Simulation summary

Compound, Space group, Case, Theory, Remark, ΔHf [eV atom⁻¹]
AsLiSr, P63/mmc, -, r²SCAN, -, -1.2
Au3Lu2Y, P4/mmm, -, LAK, doubtful: it includes the strain energy of another functional's geometry, -0.8
Co2Nb3Si4Ti, C2, -, PET-OMat-S (machine-learned potential), -, -0.7
Cd3Pb2SeTe4, Cm, -, r²SCAN, -, -0.5
Cs2AgCuTe2, P-6m2, -, SevenNet-0 (machine-learned potential), -, -0.6
Hg3Zn5S7Se, P3m1, -, HSE, -, -0.6
Mo2S3Te5V2, P3m1, -, HSE, doubtful: it includes the strain energy of another functional's geometry, -0.6
LiNi5, Cmmm, -, r²SCAN, -, 0.0
Al5AsSb4, R-3m, -, GGA-PBEsol, -, 0.0
Se5V2, Pmmn, -, mBEEF, doubtful: it includes the strain energy of another functional's geometry, -0.3
Sc3RuGa2Zn3, P-62m, -, HSE, -, -0.5
Cl2HK, R-3m, -, GGA-PBEsol, -, -1.3
rhombohedral BaBiO3, R-3, -, MACE-MPA-0 (machine-learned potential), -, -2.0
Sr3In3Ge2TaO14, P321, -, GGA-PBEsol, -, -2.3
BaLaNiO6Ru, I-4, -, r²SCAN, -, -2.3
AuInSe3Zn, Cm, -, MACE-MPA-0+D3(BJ) (machine-learned potential), -, -0.4
RbNaRhF6, P312, -, vdW-DF2, -, -2.4
CdSb2, P-3m1, -, PET-MAD-S 1.6 (machine-learned potential), -, 0.0
Ga3AlSe2S2, P3m1, -, r2SCAN+D3(BJ), -, -0.8
BaSrO4, C2/m, -, PBEsol+D3(BJ), -, -2.0
CrMnW2, Fm-3m, -, SOGGA11, -, 0.1
Cl4Rb2Sn, C2/m, -, r²SCAN, -, -1.8
C5Ti2WZr2, R3m, "R3m-ordered, unlike-pair fraction 12%", HSE, doubtful: it includes the strain energy of another functional's geometry, -0.8
Ca2MgNi4Ga3, P-4m2, -, SevenNet-0 (machine-learned potential), -, -0.4
CoNi3Ge2Si2, Pm, -, rSCAN, doubtful: it includes the strain energy of another functional's geometry, -0.3
Fr2I3K, P-3m1, "P-3m1-ordered, unlike-pair fraction 17%", GGA-PBEsol, -, -1.6
Hf3O9Pb2Sr, Cmmm, -, GGA-PBEsol, -, -2.9
F6GaTl, R-3, -, GGA-PBEsol, -, -2.2
B4GaN2P3, R3m, -, vdW-DF, doubtful: it includes the strain energy of another functional's geometry, -0.2
O6Sc2SnZn, R3, -, HSE, doubtful: it includes the strain energy of another functional's geometry, -2.7
Ag6Au2Mn, P-1, -, MACE-MPA-0 (machine-learned potential), -, 0.0
Ba6Bi3Se2, I4/mmm, -, GGA-PBEsol, -, -1.2